crystal; system; functional; remark; result
hydroxylated α-cristobalite SiO2(101) (single silanols, 4.9 OH/nm²); band of the Si-O stretch of O bonded to Ru and Si (one mode per cell) at the reacting site before the step O-Ru(C5H5)(CO)2* + H2O → O-Ru(OH)(CO)2* + CpH (earlier: RuCpEt(CO)2 binds at O-H and loses Et as C2H6), cell area 1.6 nm²; rev-vdW-DF2; -; mean length of the bonds involved in the stretch 1.615 Å
β-Si3N4(0001) with 6.0 OH/nm² and 6.0 NH/nm²; band of the N-H stretch of hydrogen-bonded NH bonded to two Si (one mode per cell) at the reacting site before the step O-H* + Hf(NMe2)4 → O-Hf(NMe2)3* + HNMe2, cell area 1.5 nm²; PBEsol; -; mean length of the bonds involved in the stretch 1.038 Å
aminated m-HfO2(001) carrying 3.8 μ2-NH2 and 3.8 μ2-OH per nm²; band of the N-H stretch of NH bonded to two Hf and Mo (one mode per cell) at the reacting site after the step N-H* + MoO2Cl2 → N-MoO2Cl* + HCl, cell area 1.1 nm²; PBEsol; the product may have lower forms; mean length of the bonds involved in the stretch 1.027 Å
bare Ru(0001) surface; "band of the C-C stretch of CH bonded to two C (mixed with the bend of CH bonded to two C and Ru; C-C stretch of CH bonded to two C and Ru; one mode per cell) at the reacting site before the step C5H5* + H* → CpH (earlier: CpH dissociates at a bond to H), cell area 1.0 nm²"; r2SCAN+rVV10; -; "mean length of the bonds involved in the stretch 1.445 Å; interatomic force constant along the bond axis, from the Cartesian Hessian 23.9 eV/Å²; participation of the named motion in the band 44 %"
bare Si(100), with buckled dimers (p(2×2)); "band of the C-C stretch of CH3 bonded to C (mixed with the rock of CH3 bonded to C; the highest in wavenumber of 3 such; 3 modes per cell) at the reacting site after the step Hf(NEtMe)4 → Hf(NEtMe)3* + NEtMe*, 1.2 nm² cell"; r2SCAN+rVV10; the product may have lower forms; "mean length of the bonds involved in the stretch 1.521 Å; interatomic force constant along the bond axis, from the Cartesian Hessian 18.1 eV/Å²; participation of the named motion in the band 38 %"
amorphous InGaZnO4 with 6.9 OH/nm²; band of the symmetric Sn-C stretch of CH3 bonded to Sn (one mode per cell) at the reacting site after the step O-SnMe3* + H2O → O-SnMe2(OH)* + CH4 (earlier: SnMe4 binds at O-H and loses Me as CH4), cell area 1.2 nm²; r2SCAN+rVV10; "one small patch, and a learned potential made the glass; the product may have lower forms"; "mean length of the bonds involved in the stretch 2.131 Å; interatomic force constant along the bond axis, from the Cartesian Hessian 11.2 eV/Å²"